Calculated properties

- RbSn2AsBr2 [P-6m2, no. 187], point defect Sn(i)^{0}, 24-atom supercell, referenced to the pure elements: DFT-PBE (remark: doubtful) E_f 1.00 eV
- ordered ZnTe0.5Se0.5 [P-4m2, no. 115], point defect Zn(Te)^{0}, 32-atom supercell, referenced to the pure elements: DFT-PBEsol E_f 2.75 eV
- Ti5Si3 [P63/mcm], neutral Ti vacancy (8-fold site), 32-atom cell, Si-rich: PET-OMat-S (machine-learned potential) E_f 1.50 eV
- WTiSiGe [Pmm2, no. 25], point defect Ge(W)^{0}, 32-atom supercell, referenced to the pure elements: AM05 (remark: doubtful: it includes the strain energy of another functional's geometry) E_f 0.74 eV
- BAl3P2As2 [P3m1, no. 156], point defect As(Al)^{0} (next to 4 As), 32-atom supercell, referenced to the pure elements: DFT-r2SCAN (remark: doubtful) E_f 2.63 eV
- ordered Si0.5Ge2.5N4 [Pm, no. 6], point defect V(Ge)^{0} (site 3 of 5), 28-atom supercell, referenced to the pure elements: r2SCAN+rVV10 (remark: doubtful: it includes the strain energy of another functional's geometry) E_f 9.06 eV
- ScGeBi3Te7 [P3m1], neutral Te vacancy (site 7 of 7), 36-atom cell, from the pure elements: rev-vdW-DF2 (remark: doubtful) E_f 3.24 eV
- ordered GeS0.5Te0.5 [Pm, no. 6], point defect V(Te)^{0}, 32-atom supercell, referenced to the pure elements: r2SCAN+SOC (remark: doubtful: it includes the strain energy of another functional's geometry) E_f 1.19 eV